Simulation summary

When rhombohedral HgBaO₂ (No. 166) (-1% biaxial strain in the (0001) plane) is calculated with PBE0@PBE, the calculated direct band gap is 4.930 eV.

When rhombohedral TiBaF₆ (No. 166) (on the lattice of BaGeF6) is calculated with B3LYP, the calculated direct band gap is 6.867 eV.